{"formula": "a free-standing (100) film of 6 cation layers cut from polar orthorhombic (Pca21) Hf0.5Zr0.5O2", "case": "polar axis c, Hf and Zr in alternate planes, 1×2 cell, bare, doped with 1 Mg for Hf and 1 O vacancy per 51 Å² cell, dopants in the second cation layer at the face with the lower vacuum level before doping", "xc": "one-shot HSE06 on r2SCAN+rVV10 orbitals and geometries", "remark": "not checked against measurements; the k-mesh can miss a band edge", "ionization potential, face with the higher vacuum level before doping [eV]": 8.36, "ionization potential, face with the lower vacuum level before doping [eV]": 8.43, "χ at the face whose vacuum level was higher before doping [eV]": 2.97, "χ at the face whose vacuum level was lower before doping [eV]": 3.04, "calculated band-gap energy (counting any surface states) [eV]": 5.39}
{"formula": "free-standing (0001) La2O3 slab (hexagonal, P-3m1) comprising 4 cation layers", "case": "hkl for a 3.9 × 3.9 × 6.1 Å cell, 2×2 in-plane cell, +3 HCl per face per 53 Å²", "xc": "one-shot HSE06 on r2SCAN+rVV10 orbitals and geometries", "remark": "not checked against measurements; the film left that phase as it relaxed, and what it became depends on the search; the phase may yet survive in DFT; sensitive to the arrangement of H; the k-mesh can miss a band edge", "ionisation energy I measured to the upper of the slab's two vacuum levels [eV]": 7.51, "surface ionization potential on the side where the vacuum level lies lower [eV]": 7.42, "electron affinity (EA) at the higher-vacuum-level face [eV]": 2.49, "χ (surface with lower E_vac) [eV]": 2.39, "calculated band-gap energy (counting any surface states) [eV]": 5.02}
{"formula": "a free-standing (001) film of 6 cation layers cut from monoclinic (P21/c) ZrO2", "case": "2×1 cell, bare, doped with 2 Sm for Zr and 1 O vacancy per 54 Å² cell, dopants in the middle layers", "xc": "one-shot HSE06 on r2SCAN+rVV10 orbitals and geometries", "remark": "not checked against measurements; the doped film is only metastable; the k-mesh can miss a band edge; 4f levels left out", "ionisation energy I measured to the upper of the slab's two vacuum levels [eV]": 8.89, "surface ionization potential on the side where the vacuum level lies lower [eV]": 8.31, "electron affinity (EA) at the higher-vacuum-level face [eV]": 4.08, "χ (surface with lower E_vac) [eV]": 3.50, "calculated band-gap energy (counting any surface states) [eV]": 4.81}
{"formula": "freestanding (001)-oriented monoclinic Hf0.5Zr0.5O2 (P21/c) thin film with a thickness of 6 cation layers", "case": "Hf and Zr in alternate planes, 2×1 cell, bare, doped with 1 Ti for Hf per 53 Å² cell, dopants in the outermost cation layer at the face with the lower vacuum level before doping", "xc": "r2SCAN+rVV10", "remark": "not checked against measurements; includes a lasting rearrangement of the host; the k-mesh can miss a band edge", "ionization potential, face with the higher vacuum level before doping [eV]": 7.59, "ionization potential, face with the lower vacuum level before doping [eV]": 7.47, "χ at the face whose vacuum level was higher before doping [eV]": 4.26, "χ at the face whose vacuum level was lower before doping [eV]": 4.14, "calculated band-gap energy (counting any surface states) [eV]": 3.33}
{"formula": "a free-standing (100) film of 8 cation layers cut from tetragonal (P42/nmc) Hf0.5Zr0.5O2", "case": "indexed on a 3.6 × 3.6 × 5.2 Å cell, Hf and Zr in alternate planes, with 1 NH3 taken up on each face per 37 Å² cell", "xc": "r2SCAN+rVV10", "remark": "the same calculation in HSE06 missed its lab check; it may have no barrier to the lower form; sensitive to the arrangement of H; only metastable; the k-mesh can miss a band edge", "IE from the bulk valence band edge (two-face mean) [eV]": 6.33}
{"formula": "free-standing (011) slab of polar orthorhombic (Pca21) ZrO2 with 8 cation layers", "case": "biaxially strained by -3%, bare surfaces, polar axis [001]", "xc": "r2SCAN+rVV10", "remark": "not checked against measurements; it may have no barrier to the lower form; only metastable; the k-mesh can miss a band edge", "ionization energy at the positive polar face [eV]": 5.07, "ionisation energy I of the surface with negative bound charge [eV]": 6.35, "electron affinity E_vac − EC on the side with positive bound polarization charge [eV]": 3.22, "electron affinity (negative polarization face) [eV]": 4.50, "calculated band-gap energy (counting any surface states) [eV]": 1.86}
{"formula": "a free-standing (110) film of 8 cation layers cut from tetragonal (P42/nmc) HfO2", "case": "indexed on a 3.6 × 3.6 × 5.2 Å cell, bare", "xc": "r2SCAN+rVV10", "remark": "the same calculation in HSE06 missed its lab check; it may have no barrier to the lower form; only metastable; the k-mesh can miss a band edge", "bulk-referenced ionization potential on the side with the higher vacuum level [eV]": 8.20, "ionization energy from the bulk VBM at the surface with the lower vacuum level [eV]": 8.13}
{"formula": "freestanding (-111)-oriented monoclinic ZrO2 (P21/c) thin film with a thickness of 6 cation layers", "case": "bare film, 1 Zr replaced by Ce per 44 Å², dopants one cation layer below the surface", "xc": "r2SCAN+rVV10", "remark": "not checked against measurements; the k-mesh can miss a band edge", "ionization potential (IP) at the face nearest the dopants [eV]": 6.83, "ionization energy at the surface far from the dopants [eV]": 6.85, "surface electron affinity on the side of the slab closer to the dopants [eV]": 4.80, "EEA at the face opposite the dopant side [eV]": 4.81, "calculated band-gap energy (counting any surface states) [eV]": 2.03}
{"formula": "free-standing rutile (P42/mnm) TiO2(100) slab with 6 cation layers", "case": "2×2 cell, 1 × (O → 2 Cl) on each face, 54 Å² cell", "xc": "r2SCAN+rVV10", "remark": "the same calculation in HSE06 missed its lab check; the k-mesh can miss a band edge", "IE from the bulk valence band edge (two-face mean) [eV]": 8.05}
{"formula": "antipolar o-ZrO2 (001) film (Pbca, freestanding, 6 cation layers thick)", "case": "orientation given for a 10.1 × 5.3 × 5.1 Å bulk cell, uncapped, strontium doping in the outermost cation plane, 1 Sr in place of Zr with 1 oxygen vacancy per 53 Å² cell", "xc": "one-shot HSE06 on r2SCAN+rVV10 orbitals and geometries", "remark": "not checked against measurements; the k-mesh can miss a band edge", "ionization potential (IP) at the face nearest the dopants [eV]": 7.13, "ionization energy at the surface far from the dopants [eV]": 7.73, "surface electron affinity on the side of the slab closer to the dopants [eV]": 2.06, "EEA at the face opposite the dopant side [eV]": 2.66, "calculated band-gap energy (counting any surface states) [eV]": 5.07}
{"formula": "freestanding (111)-oriented monoclinic Hf0.5Zr0.5O2 (P21/c) thin film with a thickness of 6 cation layers", "case": "Hf and Zr in alternate planes, bare, 2 La on Hf sites and 1 O vacancy per 49 Å² cell, dopants in the second cation layer", "xc": "one-shot HSE06 on r2SCAN+rVV10 orbitals and geometries", "remark": "not checked against measurements; the k-mesh can miss a band edge", "ionization potential (IP) at the face nearest the dopants [eV]": 7.18, "ionization energy at the surface far from the dopants [eV]": 7.92, "surface electron affinity on the side of the slab closer to the dopants [eV]": 2.03, "EEA at the face opposite the dopant side [eV]": 2.78, "calculated band-gap energy (counting any surface states) [eV]": 5.14}
{"formula": "a free-standing (001) film of 6 cation layers cut from polar orthorhombic (Pca21) ZrO2", "case": "polar axis c, 1×2 cell, with 2 × (OH⁻ added on the positive face and H⁺ added on the negative face), doped with 2 In for Zr and 1 O vacancy per 53 Å² cell, dopants in the outermost cation layer at the polarization's negative face", "xc": "one-shot HSE06 on r2SCAN+rVV10 orbitals and geometries", "remark": "not checked against measurements; sensitive to the arrangement of H; the k-mesh can miss a band edge", "ionization energy at the positive polar face [eV]": 7.28, "ionisation energy I of the surface with negative bound charge [eV]": 6.46, "electron affinity E_vac − EC on the side with positive bound polarization charge [eV]": 3.10, "electron affinity (negative polarization face) [eV]": 2.28, "calculated band-gap energy (counting any surface states) [eV]": 4.18}
{"formula": "a free-standing (-111) film of 6 cation layers cut from monoclinic (P21/c) Hf0.5Zr0.5O2", "case": "Hf and Zr in alternate planes, with 2 H2O taken up on each face, doped with 1 Sr for Hf and 1 O vacancy per 44 Å² cell, dopants in the outermost cation layer at the face with the higher vacuum level before doping", "xc": "one-shot HSE06 on r2SCAN+rVV10 orbitals and geometries", "remark": "not checked against measurements; sensitive to the arrangement of H; the k-mesh can miss a band edge", "ionization potential, face with the higher vacuum level before doping [eV]": 6.53, "ionization potential, face with the lower vacuum level before doping [eV]": 7.25, "χ at the face whose vacuum level was higher before doping [eV]": 1.04, "χ at the face whose vacuum level was lower before doping [eV]": 1.76, "calculated band-gap energy (counting any surface states) [eV]": 5.49}
{"formula": "free-standing (001) slab of polar orthorhombic (Pca21) ZrO2 with 6 cation layers", "case": "c-axis polarization, 1×2 cell (53 Å²) containing 1 O vacancy and 2 Dy in place of Zr, the dopants in the outermost cation plane on the P− side, with 2 OH⁻ adsorbed on P+ and 2 H⁺ on P−", "xc": "r2SCAN+rVV10", "remark": "not checked against measurements; sensitive to the arrangement of H; the k-mesh can miss a band edge; 4f levels left out", "ionization energy at the positive polar face [eV]": 6.65, "ionisation energy I of the surface with negative bound charge [eV]": 5.90, "electron affinity E_vac − EC on the side with positive bound polarization charge [eV]": 2.67, "electron affinity (negative polarization face) [eV]": 1.92, "calculated band-gap energy (counting any surface states) [eV]": 3.98}
{"formula": "a free-standing (110) film of 6 cation layers cut from rutile (P42/mnm) TiO2", "case": "2×1 cell, bare, doped with 2 Ga for Ti and 1 O vacancy per 38 Å² cell, dopants in the outermost cation layer", "xc": "one-shot HSE06 on r2SCAN+rVV10 orbitals and geometries", "remark": "not checked against measurements; the k-mesh can miss a band edge", "ionization potential (IP) at the face nearest the dopants [eV]": 7.98, "ionization energy at the surface far from the dopants [eV]": 8.32}
{"formula": "slab model of the tetragonal Hf0.5Zr0.5O2 (101) surface (P42/nmc, free-standing, 6 cation layers)", "case": "indexed on a 3.6 × 3.6 × 5.2 Å cell, Hf and Zr in alternate planes, bare, doped with 1 Y for Hf and 1 interstitial H per 45 Å² cell, dopants in the second cation layer", "xc": "one-shot HSE06 on r2SCAN+rVV10 orbitals and geometries", "remark": "not checked against measurements; the doped film is only metastable; the k-mesh can miss a band edge", "ionization potential (IP) at the face nearest the dopants [eV]": 7.89, "ionization energy at the surface far from the dopants [eV]": 7.89, "surface electron affinity on the side of the slab closer to the dopants [eV]": 2.27, "EEA at the face opposite the dopant side [eV]": 2.27, "calculated band-gap energy (counting any surface states) [eV]": 5.62}
{"formula": "a free-standing (0001) film of 7 cation layers cut from wurtzite (P63mc) ZnO", "case": "2×2 cell, with 2 × (OH⁻ added on the positive face and H⁺ added on the negative face), doped with 1 Ca for Zn per 36 Å² cell, dopants in the middle layers", "xc": "one-shot HSE06 on r2SCAN+rVV10 orbitals and geometries", "remark": "not checked against measurements; sensitive to the arrangement of H; the k-mesh can miss a band edge", "ionization energy at the positive polar face [eV]": 5.32, "ionisation energy I of the surface with negative bound charge [eV]": 5.93, "electron affinity E_vac − EC on the side with positive bound polarization charge [eV]": 2.57, "electron affinity (negative polarization face) [eV]": 3.17, "calculated band-gap energy (counting any surface states) [eV]": 2.75}
{"formula": "freestanding (111)-oriented cubic fluorite CeO2 (Fm-3m) film 5 cation layers thick", "case": "NH3 coverage of 3 per 51 Å² on each side", "xc": "r2SCAN+rVV10", "remark": "the same calculation in HSE06 missed its lab check; some molecules are loosely bound and turn easily; sensitive to the arrangement of H; the k-mesh can miss a band edge", "IE from the bulk valence band edge (two-face mean) [eV]": 5.22}
{"formula": "substrate-free (100) film of beta-Ga2O3 (C2/m) made up of 6 cationic layers", "case": "indexed on a 12.2 × 3.0 × 5.8 Å cell, 2×1 cell, bare, doped with 1 Si for Ga and 1 N for O per 35 Å² cell, dopants in the middle layers", "xc": "r2SCAN+rVV10", "remark": "not checked against measurements; the k-mesh can miss a band edge", "ionisation energy I measured to the upper of the slab's two vacuum levels [eV]": 7.20, "surface ionization potential on the side where the vacuum level lies lower [eV]": 6.51, "electron affinity (EA) at the higher-vacuum-level face [eV]": 4.99, "χ (surface with lower E_vac) [eV]": 4.30, "calculated band-gap energy (counting any surface states) [eV]": 2.21}
{"formula": "slab model of the tetragonal ZrO2 (101) surface (P42/nmc, free-standing, 6 cation layers)", "case": "3.6 × 3.6 × 5.2 Å indexing cell, p(1×2), bare, 2 Al_Zr with 1 V_O per 91 Å² cell, surface-cation-layer dopants", "xc": "one-shot HSE06 on r2SCAN+rVV10 orbitals and geometries", "remark": "not checked against measurements; the k-mesh can miss a band edge", "ionization potential (IP) at the face nearest the dopants [eV]": 8.03, "ionization energy at the surface far from the dopants [eV]": 7.96, "surface electron affinity on the side of the slab closer to the dopants [eV]": 2.43, "EEA at the face opposite the dopant side [eV]": 2.36, "calculated band-gap energy (counting any surface states) [eV]": 5.60}
{"formula": "free-standing (010) slab of polar orthorhombic (Pca21) HfO2 with 6 cation layers", "case": "polar axis c, 2×1 cell, bare, doped with 2 Y for Hf and 1 O vacancy per 53 Å² cell, dopants in the second cation layer at the face with the higher vacuum level before doping", "xc": "r2SCAN+rVV10", "remark": "not checked against measurements; the k-mesh can miss a band edge", "ionization potential, face with the higher vacuum level before doping [eV]": 7.69, "ionization potential, face with the lower vacuum level before doping [eV]": 8.15, "χ at the face whose vacuum level was higher before doping [eV]": 3.37, "χ at the face whose vacuum level was lower before doping [eV]": 3.83, "calculated band-gap energy (counting any surface states) [eV]": 4.32}
{"formula": "freestanding (-111)-oriented monoclinic HfO2 (P21/c) thin film with a thickness of 6 cation layers", "case": "indium doping in the second cation plane, 2 In in place of Hf plus 1 O vacancy per 44 Å², bare surfaces", "xc": "r2SCAN+rVV10", "remark": "not checked against measurements; includes a move of the O vacancy to the surface; the k-mesh can miss a band edge", "ionization potential (IP) at the face nearest the dopants [eV]": 6.02, "surface electron affinity on the side of the slab closer to the dopants [eV]": 2.72}
{"formula": "unsupported w-AlN(0001) film (P6_3mc, 2 cation layers)", "case": "2×2 slab, positive and negative faces covered with OH⁻ and H⁺, respectively, at 3 per 33 Å² each", "xc": "one-shot HSE06 on r2SCAN+rVV10 orbitals and geometries", "remark": "not checked against measurements; it may have no barrier to the lower form; sensitive to the arrangement of H; only metastable; the k-mesh can miss a band edge", "ionization energy at the positive polar face [eV]": 6.96, "ionisation energy I of the surface with negative bound charge [eV]": 4.83, "electron affinity E_vac − EC on the side with positive bound polarization charge [eV]": 3.01, "electron affinity (negative polarization face) [eV]": 0.88, "calculated band-gap energy (counting any surface states) [eV]": 3.96}
{"formula": "cubic ZnO (100) slab model (rock salt, Fm-3m, 8 cation layers, no substrate)", "case": "2×2 supercell, 2 H2O adsorbed on each surface per 36 Å² cell", "xc": "one-shot HSE06 on r2SCAN+rVV10 orbitals and geometries", "remark": "not checked against measurements; sensitive to the arrangement of H; the k-mesh can miss a band edge", "mean IE of the two faces [eV]": 6.20, "χ (mean of both faces) [eV]": 3.33, "calculated band-gap energy (counting any surface states) [eV]": 2.87}